Task: estimate the GGA-PBEsol result for rhombohedral Zr5SiN8 (space group No. 166) (remark: doubtful: the cell and its end members may not have kept one structure).
Answer: energy of mixing from Si3N4 and Zr3N4 in the Fd-3m structure 166.6 meV/atom